formula  symmetry  case  method  remark  result
Ca2BiTaO6 (calcium bismuth tantalum oxide)  Fm-3m, No. 225  -  DFT-PBEsol  -  mh* (harmonic average over directions) 0.339 m_0; structural energy difference relative to the Amm2 form 141.4 meV per atom
Ga2S2Te  I41md, No. 109  -3% biaxial strain in the (110) plane  EV93  doubtful  mh* (harmonic average over directions) 0.654 m_0
NiPS3 (nickel phosphorus trisulfide)  C2/m, No. 12  +2% uniaxial strain along [100]  DFT (LDA)  doubtful: the gap is so narrow that the bands may be inverted  mh* (harmonic average over directions) 0.692 m_0
Cs2LiYI6 (cesium lithium yttrium iodide)  Fm-3m, No. 225  -1% uniaxial strain along [110]  DFT-PBEsol  doubtful  mh* (harmonic average over directions) 0.824 m_0
MgAlInSiO6  R3, No. 146  -  vdW-DF-cx  -  mh* (harmonic average over directions) 2.027 m_0
Mg4AlGaO7 (magnesium aluminum gallium oxide)  P63/mmc, No. 194  -  DFT-r2SCAN  -  mh* (harmonic average over directions) 5.835 m_0
polar orthorhombic zirconia  -  +4.5% shear strain between [010] and [100]  mBJ  -  mh* (harmonic average over directions) 2.304 m_0
NaCuS (sodium copper sulfide)  P63/mmc, No. 194  -  DFT-r2SCAN  -  mh* (harmonic average over directions) 0.300 m_0
LiPbBr3 (lithium lead bromide)  Pm-3m, No. 221  -  DFT-r2SCAN  -  mh* (harmonic average over directions) 0.165 m_0
C6H6S6  P21/c, No. 14  at 1.5 GPa  TASK  -  mh* (harmonic average over directions) 4.407 m_0
ilmenite-type lithium niobate  R-3, No. 148  +2.25% uniaxial strain along [1-100], other dimensions held  DFT-PBEsol  doubtful  mh* (harmonic average over directions) 1.766 m_0
CaAl2Te4 (calcium aluminum telluride)  I422, No. 97  +3% biaxial strain in the (110) plane  DFT-PBEsol  -  mh* (harmonic average over directions) 0.490 m_0; strain energy per atom 11.27 meV per atom; mean in-plane stress σ∥ (positive = tensile) 1.965 GPa